one Al atom on free-standing monolayer 1T-PtSe2 with one Pt vacancy, at the transition state for passing through | r²SCAN+rVV10 | signed height from the midplane of the layer, positive above: 2.99 Å | Bader charge of Al: 1.06 e | atomic moment of aluminum by Hirshfeld analysis: 0.03 μB | total magnetic moment: 1 μB | nearest-neighbor Al–Se distance: 2.38 Å | energy cost of deforming the sheet: 0.31 eV
amorphous InGaZnO4, In atom (bonded to 6 O; 3.02 Å from the defect) at interstitial H (charge -1; as a hydroxyl; nearest metals Zn at 2.4 Å, Zn at 2.5 Å, Zn at 2.6 Å, In at 2.6 Å and Ga at 2.8 Å) | r²SCAN (remark: such values missed their lab check, which had only other elements; a learned potential made the glass; it may ionize in a larger cell; metals trap two of the electrons, and in HSE06 such forms are almost never as stable as charge +1) | indium-115 quadrupolar coupling C_Q: -203 MHz | quadrupolar asymmetry parameter ηQ: 0.59
zinc-blende BP (F4̄3m, #216), H_P defect, neutral, H relaxed off-center, defect concentration 1 × 10²⁰ cm⁻³ | HSE06 (partly with r²SCAN force constants) + T-matrix and Boltzmann transport (remark: the same calculation in r2SCAN missed its lab check; from a small supercell, whose images affect the defect strongly) | lattice thermal conductivity κL at 300 K for a boundary mean free path of 20 nm: 24.8 W/m·K | lattice thermal conductivity κL at 300 K for a boundary mean free path of 100 nm: 50.0 W/m·K | lattice thermal conductivity κL at 300 K for a boundary mean free path of 1000 nm: 85.1 W/m·K
wurtzite AlN (P63mc), Si on N's site, charge 0, spin 1/2, about C1 symmetry, nucleus: Al with 3 N at 1.87 to 1.88 Å and 1 Si at 2.22 Å, 2.22 Å from the atom with the most spin | DD-PBE0 on HSE06 geometries (remark: the isotropic part lacks core polarization) | isotropic ²⁷Al HFCC: -14.8 MHz | ²⁷Al dipolar hyperfine coupling b (A∥ = a_iso + 2b): 1.16 MHz